First-principles data

compound; space group; functional; remark; formation energy [eV per atom]; lab value
RbTaP2O8; #12; HSE06; -; -2.64; -
Y2TaMoCSi2; #8; r2SCAN+rVV10; -; -0.71; -
MoRuCoAl; #47; r2SCAN; -; -0.24; -
LuAsO3; #160; PBEsol; -; -2.41; -
CuAl3P2S2; #115; r2SCAN; -; -0.85; -
CsKSn2As2; #156; HSE06; doubtful: it includes the strain energy of another functional's geometry; -0.42; -
HfSn2Te6; #12; vdW-DF; doubtful: it includes the strain energy of another functional's geometry; -0.27; -
SnAt2; #186; r2SCAN+rVV10; -; -0.64; -
BaAu3Ni2; #191; r2SCAN+rVV10; -; -0.25; -
Ta4ZrC4; #87; N12; -; -0.76; -
Pt5Li4; #139; PBEsol; -; -0.40; -
VMo2NbO8; #10; PBEsol; -; -2.27; -
Au2MgGeS4; #31; PBEsol; -; -0.43; -
CsTaCl6; #12; mBEEF; -; -1.77; CsTaCl6 (phase not stated): formation enthalpy = -1410 kJ/mol, or -1.8267 eV/atom (single crystal, 298 K)
ScRhNiSn; #216; PET-OMat-S (machine-learned potential); -; -0.67; -
Au2ZnSiS3Te; #8; r2SCAN; doubtful: it includes the strain energy of another functional's geometry; -0.30; -